First-principles data

crystal, symmetry, functional, result
Sc5Pt2Bi, No. 140, "r2SCAN, from the optical spectrum", plasma energy of the free electrons 1.84 eV
CuAu-ordered GaAlAs2, P-4m2, HSEsol, "electronic permittivity 9.44; lowest optical vibration at Γ 92 cm⁻¹; highest vibration at Γ, with the longitudinal shift 402 cm⁻¹"